Formula & Case & Theory & Weight of Si-centered 3p orbitals in the relaxed anion's excess-electron orbital [%] & Weight of C-centered 2p orbitals in the relaxed anion's excess-electron orbital [%] & Weight of Si-centered 3s orbitals in the relaxed anion's excess-electron orbital [%] & Weight of F-centered 2p orbitals in the relaxed anion's excess-electron orbital [%] & r.m.s. radius of the attached electron's orbital in the geometry-optimised anion [Å] \\
\hline
gaseous SiCpF2 & name: (cyclopentadienyl)difluorosilicon & ωB97M-V//ωB97X-D3(BJ) & 30 & 30 & 26 & 9 & 2.0 \\